Simulation summary

Formula & Case & Theory & Remark & ¹¹⁵In quadrupolar coupling constant C_Q [MHz] & Asymmetry parameter η of the electric field gradient tensor \\
\hline
low-density a-InGaZnO$_4$ (ρ = 5.53 g/cm³) & In atom (bonded to 5 O at 2.07 to 2.20 Å), quenched structure 8, no defects & r2SCAN & such values missed their lab check, which had only other elements; a learned potential made the glass & 46 & 0.33 \\